- ordered RbTa₀.₅Nb₀.₅O₃ (Imm2): mBEEF (remark: doubtful: it includes the strain energy of another functional's geometry) E_form -2.7 eV per atom
- SrP (C2/m): r²SCAN E_form -1.0 eV per atom